At the r2SCAN level, the recoil ejection of SiH2 from the surface of H/Si(110) (initially one H atop each surface Si) with 0.8 × 10¹⁴ cm⁻² of added HCl (kick along the outward normal to the group SiH2 as a whole, which has 2 Si-Si bonds to the surface and whose Si lies 1.36 Å below the highest atom, 1.25 nm² cell at 0 K) (remark: Bader's method divides the host's own bonds unreliably) shows a Bader charge of the kicked Si (before the kick) of 1.34 e and a mean Bader charge of the Si bonded to it (before the kick) of 0.58 e.
At the r2SCAN level, the recoil ejection of SiO from the surface of H-capped Si0.5Ge0.5(100)-(2×1) surface (one H per dimer atom) to which 13.1 O per nm² have been added (kick along the outward normal to the group SiO as a whole with ligands that it shared with its neighbours, which has 3 Si-O and 1 O-Si bonds to the surface and whose Si lies 4.83 Å below the highest atom, 1.22 nm² cell at 0 K) (remark: Bader's method divides the host's own bonds unreliably) shows a Bader charge of the kicked Si (before the kick) of 3.22 e and a mean Bader charge of the Si bonded to it (before the kick) of 3.22 e.